Simulation summary

At the PET-OMat-S (machine-learned potential) level, MgHg$_2$S$_3$ (Cmc2$_1$) shows a B$_0$ of 51 GPa. At the HISS level, a nanosheet of GaAl$_2$Te$_3$ (C2/m) (thickness 1 layer) shows a calculated minimum direct energy gap of 2.666 eV. According to DFT-LDA, a neutral Cd vacancy (site 2 of 2) in CdBiSb (P1) (36-atom cell) has a density of electronic states g(E) within roughly 0.4 eV on either side of the Fermi level of 0.384 states/eV per atom. According to HSE12s, a slab model of the (110) surface of nickel monoselenide (approximately 9 Å thick) has a calculated band-gap energy of 0.00 eV. According to DFT (PBEsol), LaMnSbO$_6$ (P312) has a net magnetization of 0.33 μ_B/atom. According to HSE06 hybrid DFT, the (010) Sr$_2$MgSb$_2$ surface (Cmc2$_1$) (slab thickness = 8.8 Å) has a ⟨d$_{NN}$⟩ of 3.011 angstrom, a film thickness measured between the outermost atomic centers of 6.652 angstrom and a minimum interatomic distance of 2.786 angstrom. At the HSE06 hybrid DFT level, Mg incorporated on the In sublattice (Mg$_\text{In}$) (site 1 of 8) in ordered InP$_{0.5}$As$_{0.5}$ (Cm) (1 in every 16 substituted) (remark: doubtful: it includes the strain energy of another functional's geometry) shows a substitution energy of 0.46 eV. At the HSE06 hybrid DFT level, wolframite-type gallium orthotantalate shows a minimum interatomic distance of 1.897 angstrom. According to HSE06 hybrid DFT, the (100) Pt$_7$SnSb$_2$ surface (I4/mmm) (slab thickness = 4.0 Å) has a calculated band-gap energy of 0.00 eV. At the r2SCAN meta-GGA level, CaRu2SiP (Fmm2) shows a volume per atom of 16.4 Å^3/atom. At the evGW0@r2SCAN level, Al$_2$B$_4$N$_5$P (R3) shows a calculated band-gap energy of 2.98 eV. At the HSE06 hybrid DFT level, the (010) surface of SiGe (Pnnm) (11.8 Å film, hydrogen-capped) shows a calculated band-gap energy of 1.70 eV. Experiment gives Si0.5Ge0.5 (alloy, amorphous) an optical gap of 1.43 eV (film, hydrogenated a-Si,Ge:H, about 50 at.% Ge, magnetron sputtered, Tauc plot). At the DFT-LDA level, Pt substituting for In in delafossite AgInO2 (R-3m) (1 in 7) (remark: doubtful: it includes the strain energy of another functional's geometry) shows a substitution energy of 3.10 eV. At the HSE12 level, NbSi (P213) shows a density of electronic states g(E) within roughly 0.4 eV on either side of the Fermi level of 0.282 states/eV per atom. According to DFT (PBEsol), the (110) surface of Y3ScAg2 (P4/mmm) (7.5 Å film) has an electron work function of 3.21 eV. According to r2SCAN meta-GGA, Mn incorporated on the Rh sublattice (Mn$_\text{Rh}$) in ScRh$_2$NiB (P4/mmm) (1 in every 12 substituted) has a substitution energy of 1.60 eV.